DFT results

a-InGaO (In:Ga = 1:5), O atom (bonded to 3 Ga; 1.90 Å from the defect) at interstitial H (charge +1; as a hydroxyl; nearest metals Ga at 2.4 Å, Ga at 2.5 Å, In at 2.7 Å, Ga at 2.8 Å and Ga at 3.0 Å) by LAK on r2SCAN geometries (remark: such values missed their lab check; a learned potential made the glass) => C_Q(¹⁷O) 4.22 MHz
the reaction SiHCl2* → SiHCl* + Cl* on Si-terminated NiSi2(111) by rev-vdW-DF2 => r(Cl···Si) of the scissile bond in the transition structure 2.28 Å, magnitude of the imaginary frequency at the transition state in the rigid-slab approximation 78 1/cm, net adsorbate charge at the transition state from Bader analysis -0.15 e, zero-point energy correction to the forward activation energy -0.02 eV
C at the 70° (10 -6 -4 1)/(8 -6 -2 -9) asymmetric GB in hcp Ru, lowest arrangement found, 7.94 solute atoms per nm² by RPBE (remark: not checked against measurements; the solute changed the boundary's structure) => mean segregation energy per solute atom from the most favorable site in bulk Ru, negative if bound -1.21 eV
the gas-phase dissociation CHFI⁻ → CHF + I⁻ by ωB97M-V//ωB97X-D3(BJ) (remark: not checked against measurements) => 0 K dissociation energy 0.64 eV